The point defect Al_Si (next to 1 Si and 3 Sn) in trigonal SnGe7Si4 (No. 156) (on 1 of 12 sublattice sites) was studied in LDA, where its calculated gap between filled and empty levels equals 0.000 eV.
Al substituting for Pb (next to 3 S and 3 Te) in Pb3SSeTe (P3m1) (1 in 12) was studied in r²SCAN (remark: doubtful: the moment doesn't fit the electron count, so bands are partly filled on this k-mesh), where its calculated widest gap near the Fermi level equals 0.772 eV and its calculated gap between filled and empty levels equals 0.000 eV.
Within GGA-PBEsol, WMoC (P21212) is found to have a volume of 12 Å³ per atom.
the cubic FeGa (110) surface (No. 221) (6.1 Å thin film) was studied in r²SCAN, where its work function equals 4.4 eV.
Within HSE06@PBE, a thin (100)-oriented layer of TaPO5 (around 10 Å in thickness, indices relative to the ordered structure's axes, outermost O exchanged for S) is found to have a calculated band gap of 2.8 eV.
Within GGA-PBEsol, cubic Heusler Mn3Ge (remark: doubtful) is found to have a lattice constant a of 5.672 Å, a density of 8.644 g/cm³, a mean distance to the nearest neighbour of 2.456 Å and a mean distance from Ge to its 8 nearest neighbours of 2.456 Å.
The (11-20) surface of Al2PAs (R-3m) (16.4 Å film) was studied in GGA-PBE, where its density of states within about 0.2 eV of the Fermi level equals 0.364 states/eV per atom.
Within LDA, a sheet of SnBeS2 (Cm) (3 layers) is found to have a calculated band gap of 1.3 eV.
monoclinic HfZrSn2S4Se4 (No. 12) was studied in r²SCAN+rVV10, where its bulk modulus equals 33 GPa.
The (0001) surface of Mg3Sn (P63/mmc) (5.1 Å film) was studied in GGA-PBE, where its density of states within about 0.2 eV of the Fermi level equals 0.537 states/eV per atom.
Within r²SCAN, the cubic calcium dihydride (110) surface (No. 225) (11.4 Å thin film) is found to have an ionization energy of 3.1 eV.
Within GGA-PBE, trigonal Ga2AlBAs4 (No. 156) is found to have a calculated gap between filled and empty levels of 0.018 eV.